Computed values

With r²SCAN+D3(BJ), we obtain for a nanosheet of ordered Mg<sub>0.5</sub>Zn<sub>0.5</sub>H<sub>2</sub>O<sub>2</sub> (space group P2/m) (2 monolayers) a calculated direct gap E<sub>g</sub>,dir of 3.350 eV.

Calculations on a (110)-oriented slab of ordered Ta<sub>0.5</sub>Nb<sub>0.5</sub>C (slab thickness ca. 11 Å, Miller indices {100} in the underlying cubic lattice, Ti substitution at the outermost Nb positions) with DFT (PBEsol) yield a workfunction of 3.86 eV.

With DFT (PBEsol), we obtain for Ni<sub>7</sub>Pt<sub>5</sub>Fe<sub>4</sub> (space group Cmm2) a density of states within about 0.4 eV of the Fermi energy of 0.930 states/eV per atom, a DOS spin polarization near E<sub>F</sub> of -47.25 % and a max. atomic spin moment m<sub>s</sub> of 3.047 μB.

With PET-OMat-S (machine-learned potential), we obtain for Co substituting for Pd in ThCr2Si2-type Pd<sub>2</sub>BaAs<sub>2</sub> (1 out of 10) (remark: doubtful: it relaxed to a cell whose proportions differ from the given one's by over 8%) a ΔE<sub>sub</sub> of 0.61 eV.

Calculations on SnSi<sub>7</sub>Ge<sub>7</sub>C (space group R3m) with MACE-MPA-0 (machine-learned potential) yield a formation energy per atom of 0.14 eV atom⁻¹.

Calculations on Cu<sub>2</sub>SrSb<sub>2</sub> (space group Cmme) with vdW-DF-C09 yield a density of states within about 0.4 eV of the Fermi energy of 0.277 states/eV per atom.

With rVV10, we obtain for a nanosheet of CdI2-type MgI<sub>2</sub> (2 monolayers) a VBM depth below vacuum of 6.47 eV.

Calculations on an ordered CdS<sub>0.4</sub>Se<sub>0.2</sub>Te<sub>0.4</sub>(11-20) slab (space group R3m) (4.3-Å-thick slab) with DFT (PBE) (remark: doubtful: it includes the strain energy of another functional's geometry) yield a γ<sub>surf</sub> of 0.17 J/m2.

With PBE+D3(BJ), we obtain for a nanosheet of CuSnO<sub>2</sub> (space group P4mm) (2 monolayers) (remark: doubtful) a workfunction of 4.88 eV.

Calculations on a neutral Al vacancy (next to 8 Al and 4 Ti) in Al<sub>6</sub>TaTi (space group P4/mmm) (relative to the pure elements, supercell of 32 atoms) with r2SCAN meta-GGA yield a ΔE<sub>f</sub> of 2.43 eV.

Calculations on a neutral Zn vacancy (site 1 of 2) in BeZn3O4 (space group I-42m) (32-atom cell, from the pure elements) with BLYP (remark: doubtful: it includes the strain energy of another functional's geometry) yield a ΔE<sub>f</sub> of 4.51 eV.

With DFT (PBEsol), we obtain for CuAl (space group P-6m2) (remark: doubtful) a density of states within about 0.4 eV of the Fermi energy of 0.229 states/eV per atom.

With SCAN, we obtain for a neutral Sr vacancy in SrSe2 (space group I4/mcm) (24-atom cell, Se-rich) (remark: doubtful: it includes the strain energy of another functional's geometry) a ΔE<sub>f</sub> of 0.94 eV.

Calculations on LiSbO<sub>2</sub> (space group P4mm) with DFT-LDA yield an electron band mass of 1.11 m₀.

Calculations on a diamond-cubic Ge(001) slab (film thickness: 9.9 Å, termination: H) with PET-OMat-S (machine-learned potential) yield an E<sub>surf</sub> with the bulk solid and H<sub>2</sub> molecules as reference states of 0.473 J/m2.

With PET-OMat-S (machine-learned potential), we obtain for ordered AgAl<sub>0.75</sub>In<sub>0.25</sub>Te<sub>2</sub> (space group C2) a VRH shear modulus G of 15.37 GPa, an isotropic Young's modulus in the Voigt–Reuss–Hill (VRH) scheme of 40.92 GPa, a highest Γ-point phonon frequency of the simulation cell of 302.4 cm-1, a ΔE<sub>mix</sub> vs. I-42d AgInTe<sub>2</sub> and I-42d AgAlTe<sub>2</sub> of 2.188 meV/atom, a Voigt-Reuss-Hill Poisson ratio ν<sub>VRH</sub> of 0.331 and a longitudinal wave velocity of the polycrystalline aggregate of 3.390 km s⁻¹.